B2 AlPd was studied in DFT (PBEsol), where its electronic density of states near the Fermi level (within about 0.4 eV) equals 0.313 states/eV per atom.
O₄Sc₅Y₃ (#5) was studied in HSEsol, where its electronic density of states near the Fermi level (within about 0.4 eV) equals 0.417 states/eV per atom.